Computed values

When orthorhombic IrY (Pnma) is calculated with r2SCAN meta-GGA, the states at the Fermi level is 0.24 per eV per atom.